First-principles data

BaSrScSbO6 (space group R3), at the lattice parameters of BaSrScBiO6 | r2SCAN (remark: doubtful) | directionally averaged hole effective mass (harmonic mean) 1.402 m0
Pb3SnS2Se2 (space group Pmm2) | r2SCAN (remark: doubtful: the gap is so narrow that the bands may be inverted) | directionally averaged hole effective mass (harmonic mean) 0.099 m0
CuAu-ordered InGaP2 (space group P-4m2), +2.4% biaxial strain in the (001) plane | PBEsol | directionally averaged hole effective mass (harmonic mean) 0.160 m0 | strain-induced change in total energy 8.216 meV/atom | average in-plane normal stress (+ tensile, − compressive) 2.423 GPa
boron monoselenide (space group R-3m), at 4 GPa | TASK | directionally averaged hole effective mass (harmonic mean) 0.429 m0
Ag2ZnBr2I2 (space group P1) | r2SCAN | directionally averaged hole effective mass (harmonic mean) 0.685 m0 | Hill shear modulus 5.72 GPa | isotropic Young's modulus in the Voigt–Reuss–Hill (VRH) scheme 15.36 GPa | Voigt-Reuss-Hill Poisson ratio ν_VRH 0.342 | speed of sound (longitudinal, polycrystalline) 2.182 km/s
ordered Ca2AsBr0.5I0.5 (space group R-3m) | MGGAC | directionally averaged hole effective mass (harmonic mean) 0.756 m0
K2MgC2O6 (space group R-3m) | r2SCAN (remark: doubtful) | directionally averaged hole effective mass (harmonic mean) 1.778 m0
lead aluminum tantalum oxide Pb2AlTaO6 (space group R-3) | r2SCAN+rVV10 | directionally averaged hole effective mass (harmonic mean) 0.585 m0
matlockite-type bismuth(III) oxyiodide | r2SCAN+D3(BJ) (remark: doubtful) | directionally averaged hole effective mass (harmonic mean) 0.664 m0
CaGe4O9 (space group C2), -1% (010) biaxial strain | PBEsol (remark: doubtful) | directionally averaged hole effective mass (harmonic mean) 4.396 m0
TeSe3O (space group P1) | PBEsol | directionally averaged hole effective mass (harmonic mean) 0.740 m0
CsBaTeF (space group P4/nmm) | LMBJ (remark: doubtful) | directionally averaged hole effective mass (harmonic mean) 1.674 m0
ordered Mg0.4Cd0.4Hg0.2Te (space group Cm), ε_biax = +2% in the (001) plane, all other strains zero | PBEsol | directionally averaged hole effective mass (harmonic mean) 0.221 m0 | strain-induced change in total energy 6.719 meV/atom | average in-plane normal stress (+ tensile, − compressive) 1.595 GPa
C6H6In2Br2Se4 (space group P-1), at 1 GPa | rVV10 (remark: doubtful) | directionally averaged hole effective mass (harmonic mean) 1.762 m0
stannic sulfide (space group Fd-3m), at 3 GPa | LDA | directionally averaged hole effective mass (harmonic mean) 0.752 m0
cesium rubidium mercury antimonide Cs2Rb2HgSb2 (space group R-3m), -1% (0001) biaxial strain | PBEsol | directionally averaged hole effective mass (harmonic mean) 1.072 m0 | strain-induced change in total energy 0.766 meV/atom | average in-plane normal stress (+ tensile, − compressive) -0.233 GPa